[rVV10] Te3Ti (No. 11): cell volume per atom = 28.4 Å3/atom
[BEEF-vdW] BN3Sc2 (No. 12): DOS near EF (about ±0.4 eV) = 0.146 states/eV per atom
[r2SCAN+D3(BJ)-ATM] HfO8Si2Ti (No. 21), -2.25% uniaxial strain along [010], other dimensions held: strain energy Es = 5.613 meV per atom, uniaxial stress (+ tensile, − compressive) = -7.635 GPa
[MACE-MPA-0+D3(BJ) (machine-learned potential)] BeCd2O3 (No. 44): cell volume per atom = 12.5 Å3/atom
[optPBE-vdW] CrZnAl2 (I-4m2) (remark: without LO-TO splitting): highest optical phonon frequency at Γ = 331 cm^-1
[WC] MgScNO (P4/mmm), at 2.5 GPa: cell volume per atom = 10.4 Å3/atom
[BEEF-vdW] CoNi2Zn3Zr3 (No. 189): cell volume per atom = 15.9 Å3/atom
[DFT-PBEsol] Ba3Lu4O9 (R32) (remark: without LO-TO splitting): highest optical phonon frequency at Γ = 677 cm^-1
[DFT (LDA)] As4Ge3 (No. 220), on the lattice of Zr3As4: DOS near EF (about ±0.4 eV) = 0.336 states/eV per atom
[DFT (r2SCAN)] In2Pd2Sn (No. 164): intrinsic resistivity at 300 K = 12.5 μΩ·cm
[hybrid DFT (HSE06)] AlB2GaIn2P6 (No. 1): ΔHf = -0.28 eV per atom
[DSH] Be2Cd3STe4 (No. 160): computed E_gap = 1.62 eV
[DFT-PBEsol] two-layer pseudowollastonite (CaSiO3) (C2/c), +1.2% uniaxial strain along [001]: computed direct gap Eg,dir = 4.724 eV
[optB88-vdW] Sc2Se4Sn (No. 12): ΔHf = -1.40 eV per atom
[DFT (r2SCAN)] GaO2Rb (No. 122): ΔHf = -2.03 eV per atom
[PET-OMAD-S (machine-learned potential)] LiPd2V (No. 123): B0 = 99 GPa